Computed values

the gas-phase reaction Zr(vinyl)Cl3 → ZrHCl3 + C2H2
functional: r2SCAN-D4//PBE0-D3(BJ)
remark: not checked against measurements; the saddle lies below the separated products
ΔH‡ (298 K), one step: 176.3 kJ mol⁻¹

single Al atom on suspended single-layer 1T-TiS2 with one V_S in the top face, where it lands from above
functional: r2SCAN+rVV10
remark: this method missed its lab check
out-of-plane position relative to the sheet center plane: 1.57 Å

reaction RhCp(CO)2(g) + 23/6 O3(g) → Rh(s) + 2/3 CpH(g) + 5/3 CO2(g) + 2 CO(g) + 23/6 O2(g) + 1/2 H2O(g)
functional: RPBE//rev-vdW-DF2
remark: this method missed its lab check, putting depositions too far uphill
ΔE_rxn (electronic): -12.18 eV
reaction free energy ΔG(T = 200 °C, pi = 1 bar for each gas): -14.81 eV
reaction free energy ΔG(T = 300 °C, pi = 1 bar for each gas): -15.35 eV
reaction free energy ΔG(T = 400 °C, pi = 1 bar for each gas): -15.88 eV

free-standing (01-11) film of 4 cation layers cut from hexagonal (P-3m1) La2O3, indexed on a 3.9 × 3.9 × 6.1 Å cell, bare
functional: r2SCAN+rVV10
remark: not checked against measurements; the k-mesh can miss a band edge
depth of the bulk conduction band minimum below the mean vacuum level of the two faces: 0.92 eV